DFT results

r²SCAN+rVV10 run on amorphous HfO2 with a surface F density of 6.7 nm⁻², reaction Ru(tmm)(CO)3 → Ru(tmm)(CO)2* + CO (Ru(tmm)(CO)3 = tricarbonyl(trimethylenemethane)ruthenium) at a full inhibitor layer of aniline (bound by aniline → aniline*; 3.3 per nm²), less one molecule per cell,, A = 1.19 nm² per cell (remark: one patch of a glass that a learned potential made; the slab has a lower form) finished: q_B(reacting F, TS) from Bader charge analysis = -0.77 e, q_B(reacting Ru, TS) from Bader charge analysis = 0.88 e, q_B(reacting C, TS) from Bader charge analysis = 1.15 e